First-principles data

## monoclinic ZrO2 (space group P2_1/c), Cl substitutional on O neighboring an Al substitutional on Zr
DFT (r2SCAN) results
binding energy Eb (Al_Zr′ + Cl_O^{•} ⇌ (Al_Zr-Cl_O)^{×}, positive means attraction): 1.65 eV

## monoclinic HfO2 (space group P21/c), La on Hf's site next to interstitial Li
hybrid DFT (HSE06) results
binding energy Eb (La_Hf^{×} + Li_i^{•} ⇌ (La_Hf-Li_i)^{•}, positive means attraction): 0.24 eV
binding energy Eb (La_Hf′ + Li_i^{•} ⇌ (La_Hf-Li_i)^{×}, positive means attraction): 0.36 eV